CaGa₄ (space group C2/m), (010) slab, 9.1 Å film | r2SCAN+SOC (remark: doubtful: it includes the strain energy of another functional's geometry) | surface energy: 0.9 J/m²
AgCu₂Al (space group P4mm), (110) slab, 8.7 Å film | GGA-PBEsol (remark: doubtful: the cells may differ in a second way, such as a distortion that only some of them made, so their differences needn't come from the stated change) | surface energy: 1.3 J/m²